First-principles data

formula	symmetry	theory	absorption cross section per unit volume of a small sphere in water from 400 to 700 nm [μm²/μm³]	absorption cross section per unit volume of a small sphere in water from 700 to 1350 nm [μm²/μm³]
Ge1 S3 Sc4	I4/mmm, tetragonal	DFT (r2SCAN)	19	15